crystal, functional, valence band offset of Rb2PtCl6 with respect to MgCl2 [eV], conduction band offset of Rb2PtCl6 with respect to MgCl2 [eV]
cubic Rb2PtCl6 (111) on trigonal MgCl2 (0001), r2SCAN+rVV10 with HSE06 band edges, 1.60, -2.39